r²SCAN predicts that Ba4Al5 (P63/mmc) has an rms vibrational amplitude of barium along a single axis at T = 0 K of 0.044 Å and an rms vibrational amplitude of aluminum along a single axis at T = 0 K of 0.060 Å.
r²SCAN gives RuCuF6 (P-1) an rms vibrational amplitude of copper along a single axis at T = 0 K of 0.043 Å, an rms vibrational amplitude of ruthenium along a single axis at T = 0 K of 0.035 Å and an rms vibrational amplitude of fluorine along a single axis at T = 0 K of 0.064 Å.